Computed values

Within r2SCAN meta-GGA, orthorhombic Ba1 Ge2 O5 (Cmce, orthorhombic) is found to have a lattice contribution to the thermal conductivity along a at room temperature (Boltzmann transport, r2SCAN functional) of 6.52 W/m-K, a b-axis lattice thermal conductivity at room temperature from the Boltzmann transport equation with r2SCAN of 5.25 W/m-K, a lattice contribution to the c-axis thermal conductivity at room temperature from Boltzmann transport theory at the r2SCAN level of 2.41 W/m-K, a phonon MFP at 50% of cumulative κL at room temperature from the Boltzmann transport equation with r2SCAN of 37.6 nm, an average lattice thermal conductivity κL at room temperature without isotope scattering (Boltzmann transport equation, r2SCAN) of 4.76 W/m-K and a Γ_4ph/Γ_total of heat-carrying phonons at room temperature (r2SCAN, BTE) of 5.0 %.

triclinic Bi1 Cs4 Sb3 (P-1, triclinic) was studied in r2SCAN meta-GGA, where its lattice contribution to the thermal conductivity along a at room temperature (Boltzmann transport, r2SCAN functional) equals 0.29 W/m-K, its b-axis lattice thermal conductivity at room temperature from the Boltzmann transport equation with r2SCAN equals 0.44 W/m-K, its lattice contribution to the c-axis thermal conductivity at room temperature from Boltzmann transport theory at the r2SCAN level equals 0.32 W/m-K, its phonon MFP at 50% of cumulative κL at room temperature from the Boltzmann transport equation with r2SCAN equals 11.4 nm, its average lattice thermal conductivity κL at room temperature without isotope scattering (Boltzmann transport equation, r2SCAN) equals 0.34 W/m-K and its Γ_4ph/Γ_total of heat-carrying phonons at room temperature (r2SCAN, BTE) equals 11.0 %.

Within r2SCAN+rVV10, monoclinic Ag3 Li1 O6 Si2 (C2/m, monoclinic) is found to have a lattice contribution to the thermal conductivity along a at room temperature (Boltzmann transport, r2SCAN functional) of 25.73 W/m-K, a b-axis lattice thermal conductivity at room temperature from the Boltzmann transport equation with r2SCAN of 23.76 W/m-K, a lattice contribution to the c-axis thermal conductivity at room temperature from Boltzmann transport theory at the r2SCAN level of 39.50 W/m-K, a phonon MFP at 50% of cumulative κL at room temperature from the Boltzmann transport equation with r2SCAN of 73.9 nm, an average lattice thermal conductivity κL at room temperature without isotope scattering (Boltzmann transport equation, r2SCAN) of 30.39 W/m-K and a Γ_4ph/Γ_total of heat-carrying phonons at room temperature (r2SCAN, BTE) of 8.8 %.

cubic Mg2 O8 W3 (P213, cubic) was studied in r2SCAN meta-GGA, where its lattice contribution to the thermal conductivity along a at room temperature (Boltzmann transport, r2SCAN functional) equals 8.35 W/m-K, its b-axis lattice thermal conductivity at room temperature from the Boltzmann transport equation with r2SCAN equals 8.35 W/m-K, its lattice contribution to the c-axis thermal conductivity at room temperature from Boltzmann transport theory at the r2SCAN level equals 8.35 W/m-K, its phonon MFP at 50% of cumulative κL at room temperature from the Boltzmann transport equation with r2SCAN equals 140.2 nm, its average lattice thermal conductivity κL at room temperature without isotope scattering (Boltzmann transport equation, r2SCAN) equals 8.39 W/m-K and its Γ_4ph/Γ_total of heat-carrying phonons at room temperature (r2SCAN, BTE) equals 2.0 %.

Within r2SCAN meta-GGA, orthorhombic O2 Sr1 Zn1 (Pnma, orthorhombic) is found to have a lattice contribution to the thermal conductivity along a at room temperature (Boltzmann transport, r2SCAN functional) of 5.28 W/m-K, a b-axis lattice thermal conductivity at room temperature from the Boltzmann transport equation with r2SCAN of 6.47 W/m-K, a lattice contribution to the c-axis thermal conductivity at room temperature from Boltzmann transport theory at the r2SCAN level of 3.90 W/m-K, a phonon MFP at 50% of cumulative κL at room temperature from the Boltzmann transport equation with r2SCAN of 24.9 nm, an average lattice thermal conductivity κL at room temperature without isotope scattering (Boltzmann transport equation, r2SCAN) of 5.27 W/m-K and a Γ_4ph/Γ_total of heat-carrying phonons at room temperature (r2SCAN, BTE) of 5.8 %.

Within r2SCAN meta-GGA, Ca3Al2As4 (C2/c) is found to have a lattice contribution to the thermal conductivity along a at room temperature (Boltzmann transport, r2SCAN functional) of 2.14 W/m-K, a b-axis lattice thermal conductivity at room temperature from the Boltzmann transport equation with r2SCAN of 2.34 W/m-K, a lattice contribution to the c-axis thermal conductivity at room temperature from Boltzmann transport theory at the r2SCAN level of 1.84 W/m-K, a phonon MFP at 50% of cumulative κL at room temperature from the Boltzmann transport equation with r2SCAN of 21.2 nm, an average lattice thermal conductivity κL at room temperature without isotope scattering (Boltzmann transport equation, r2SCAN) of 2.11 W/m-K and a Γ_4ph/Γ_total of heat-carrying phonons at room temperature (r2SCAN, BTE) of 18.6 %.

orthorhombic Ga1 In1 K2 Sn4 (P212121, orthorhombic) was studied in r2SCAN+rVV10, where its lattice contribution to the thermal conductivity along a at room temperature (Boltzmann transport, r2SCAN functional) equals 1.19 W/m-K, its b-axis lattice thermal conductivity at room temperature from the Boltzmann transport equation with r2SCAN equals 1.06 W/m-K, its lattice contribution to the c-axis thermal conductivity at room temperature from Boltzmann transport theory at the r2SCAN level equals 1.03 W/m-K, its phonon MFP at 50% of cumulative κL at room temperature from the Boltzmann transport equation with r2SCAN equals 49.4 nm, its average lattice thermal conductivity κL at room temperature without isotope scattering (Boltzmann transport equation, r2SCAN) equals 1.10 W/m-K and its Γ_4ph/Γ_total of heat-carrying phonons at room temperature (r2SCAN, BTE) equals 7.3 %.

Zn2AsI (I-42d) was studied in r2SCAN+rVV10, where its lattice contribution to the thermal conductivity along a at room temperature (Boltzmann transport, r2SCAN functional) equals 1.17 W/m-K, its b-axis lattice thermal conductivity at room temperature from the Boltzmann transport equation with r2SCAN equals 1.17 W/m-K, its lattice contribution to the c-axis thermal conductivity at room temperature from Boltzmann transport theory at the r2SCAN level equals 1.39 W/m-K, its phonon MFP at 50% of cumulative κL at room temperature from the Boltzmann transport equation with r2SCAN equals 16.1 nm, its average lattice thermal conductivity κL at room temperature without isotope scattering (Boltzmann transport equation, r2SCAN) equals 1.25 W/m-K and its Γ_4ph/Γ_total of heat-carrying phonons at room temperature (r2SCAN, BTE) equals 21.0 %.